Task: estimate the BEEF-vdW result for the point defect Sb(As) in La4GeAs2 [I-42d, No. 122] (site fraction 1/8).
Answer: density of states within about 0.4 eV of the Fermi level 0.864 states/eV per atom

Q: What does r²SCAN+SOC give for the point defect Pt(Cu)^0 (site 5 of 5) in Pt4NiCu11 [Fmmm, No. 69] (32-atom supercell)?
A: The density of states within about 0.4 eV of the Fermi level is 0.656 states/eV per atom.

Q: What does optB86b-vdW give for LaZrN2 [R-3m, No. 166]?
A: The density of states within about 0.4 eV of the Fermi level is 0.285 states/eV per atom.

Q: What does HISS give for the point defect Re(W) (next to 8 V and 6 W) in TaV2W3 [P4/mmm, No. 123] (site fraction 1/12)?
A: The density of states within about 0.4 eV of the Fermi level is 0.639 states/eV per atom.

Task: estimate the HISS result for a neutral Ge vacancy (next to 1 Ni and 6 Pt) in RuPt4NiGe4 [Amm2] (30-atom cell).
Answer: density of states within about 0.4 eV of the Fermi level 0.245 states/eV per atom

Task: estimate the GGA-PBEsol result for the point defect V(Zr)^0 (next to 4 Ag and 8 Zr) in HfZr4Ag [P4/mmm, No. 123] (24-atom supercell).
Answer: density of states within about 0.4 eV of the Fermi level 1.141 states/eV per atom

Q: What does vdW-DF give for the point defect Sc(Ti)^0 (site 1 of 2) in ScTi3 [Pmmn, No. 59] (32-atom supercell)?
A: The density of states within about 0.4 eV of the Fermi level is 1.297 states/eV per atom.

Task: estimate the HLE17 result for As substituting for Pb in Ba4ScPb3O12 [Im-3m] (1 in 6).
Answer: density of states within about 0.4 eV of the Fermi level 0.531 states/eV per atom